formula, space group, functional, absorption of a small sphere in water (400 to 700 nm) [μm²/μm³], absorption of a small sphere in water (700 to 1350 nm) [μm²/μm³]
tetragonal Hf₄CoCu, P4/mmm, DFT (r2SCAN), 13, 5.1
tetragonal TiVAl₂, P4/mmm, DFT (r2SCAN), 15, 4.6
orthorhombic V₃Au, Cmmm, DFT (r2SCAN), 11, 3.6
PtCu5Ga2, Pbam, DFT (r2SCAN), 22, 3.2
monoclinic CaIrZnGa, C2/m, DFT (r2SCAN), 17, 5.7
TiSbS2, R-3m, DFT (r2SCAN), 25, 7.2
PtZnSn, Pnma, DFT (r2SCAN), 28, 2.4
orthorhombic Mg₂Ag₃In, Cmmm, DFT (r2SCAN), 10, 4.4
orthorhombic Pd₃PtSb₂, Cmc2₁, DFT (r2SCAN), 17, 4.2
tetragonal CaPt₂In₇, I4/mmm, DFT (r2SCAN), 15, 3.5
Hf6ZnSe2, P-62m, DFT (r2SCAN), 14, 3.6
tetragonal Sr₂Ir₄AlSi₃, P4̄m2, DFT (r2SCAN), 18, 6.0
Ca10Sb4O3, I4/mmm, DFT (r2SCAN), 4.2, 14
monoclinic Y₄GeSb₂Se, P2/m, r2SCAN+rVV10, 14, 6.4
cubic Mg₃Ir₃Si₈, F4̄3m, DFT (r2SCAN), 12, 4.0
cubic ZnIn₅Se₈, F4̄3m, r2SCAN+rVV10, 3.0, 7.0
orthorhombic TaNbPt, Fmm2, DFT (r2SCAN), 11, 4.3
Ba2Au2Ge, C2/m, DFT (r2SCAN), 28, 6.4
orthorhombic Ca₂Ir₃Ge₄, Cmce, DFT (r2SCAN), 18, 6.3
orthorhombic Pd₃BiP, Imma, DFT (r2SCAN), 15, 5.7
orthorhombic YPd₃Au₂, Cmmm, DFT (r2SCAN), 15, 6.7
tetragonal Pd₂AuO₄, I4₁/a, DFT (r2SCAN), 13, 8.2
fluorite-type ScH₂, -, DFT (r2SCAN), 18, 18
trigonal BaYPt₂Zn₂, P3̄m1, DFT (r2SCAN), 24, 5.4
tetragonal Hf₄CuAu, P4/mmm, DFT (r2SCAN), 12, 5.3
monoclinic Y₃Ir₃Si, C2/m, DFT (r2SCAN), 14, 4.3
AgPdPt2O6, Cmmm, DFT (r2SCAN), 10, 2.2
ZrTiAl2, P4/mmm, DFT (r2SCAN), 15, 6.3
tetragonal Sc₂MgAl₉, P4/mmm, DFT (r2SCAN), 8.3, 3.6
tetragonal La₂Ni₃AgGe₄, P4̄m2, DFT (r2SCAN), 19, 7.6
Y3Ni2RhIn3, P-62m, DFT (r2SCAN), 17, 7.2
orthorhombic La₆Ni₂Al, Immm, DFT (r2SCAN), 17, 4.4